Simulation summary

Br₆CdInTl, (11-20)-oriented slab, ~10 Å thick, outermost Br replaced by Cl
functional: DFT-PBEsol
conduction band minimum below the vacuum level: 4.16 eV

MgS₂(11-20) slab (R-3m, No. 166), thickness t = 5.9 Å
functional: DFT (LDA)
conduction band minimum below the vacuum level: 4.02 eV